First-principles data

According to PET-OMat-S (machine-learned potential), a tin dopant on a titanium site (site 2 of 3) in TiTaO4 [Cmm2, orthorhombic] (1 in every 6 substituted) has a substitution energy E_sub of 4.33 eV. According to MACE-MPA-0 (machine-learned potential), Si substituting for Ge in Fe6AlGe [P4/mmm] (1 in 4) has a substitution energy E_sub of -0.70 eV. At the DFT (r2SCAN) level, a tin dopant on an arsenic site in BaLaNi2As2 [P-3m1, trigonal] (1 in every 8 substituted) shows a substitution energy E_sub of 1.79 eV. According to DFT (PBEsol), an antimony dopant on a mercury site in Cu2HgSiSe2Te2 [Fmm2, orthorhombic] (1 in every 4 substituted) has a substitution energy E_sub of 1.00 eV. According to optB86b-vdW, a magnesium dopant on a gallium site (next to 3 As and 1 P) in Ga2AlPAs2 [C2, monoclinic] (1 in every 12 substituted) (remark: doubtful: it includes the strain energy of another functional's geometry) has a substitution energy E_sub of 0.48 eV. According to r2SCAN+SOC, an indium dopant on a silicon site (10-fold site) in Ta5Si3 [Fmmm, orthorhombic] (1 in every 12 substituted) (remark: doubtful: it includes the strain energy of another functional's geometry) has a substitution energy E_sub of 1.88 eV. According to r2SCAN+D3(BJ), Sb substituting for Se (site 1 of 4) in HfSn3Se8 [P-1] (1 in 16) (remark: doubtful: it includes the strain energy of another functional's geometry) has a substitution energy E_sub of 2.04 eV. According to r2SCAN+D3(BJ)-ATM, a bismuth dopant on a titanium site in 1T-TiTe2 (1 in every 9 substituted) has a substitution energy E_sub of 2.83 eV. According to DFT (r2SCAN), a gallium dopant on an antimony site in ScPd6Sb [P4/mmm, tetragonal] (1 in every 4 substituted) has a substitution energy E_sub of -0.47 eV. According to hybrid DFT (HSE06), Ti substituting for Nb in TaNb [Fd-3m] (1 in 16) has a substitution energy E_sub of 0.22 eV. At the MACE-MPA-0 (machine-learned potential) level, Se substituting for O (site 8 of 9) in CaGeO3 wollastonite [P-1] (1 in 18) shows a substitution energy E_sub of 3.84 eV. At the r2SCAN+rVV10 level, a copper dopant on a tantalum site in A15 Ta3Au (1 in every 24 substituted) shows a substitution energy E_sub of 0.55 eV. At the rVV10 level, a titanium dopant on a gallium site in 2H β-GaSe (1 in every 16 substituted) shows a substitution energy E_sub of 0.45 eV. At the DFT (r2SCAN) level, a mercury dopant on an indium site (site 3 of 5) in In5Ga2P3Sb4 [Cm, monoclinic] (1 in every 15 substituted) shows a substitution energy E_sub of 0.85 eV. According to PET-MAD-S 1.6 (machine-learned potential), an antimony dopant on a selenium site (site 1 of 2) in ScInSe2 [R3m, rhombohedral] (1 in every 26 substituted) has a substitution energy E_sub of 1.96 eV. According to DFT (r2SCAN), a bromine dopant on a tellurium site (site 3 of 3) in Ag3VTe4 [Pmn2_1, orthorhombic] (1 in every 16 substituted) has a substitution energy E_sub of -0.96 eV.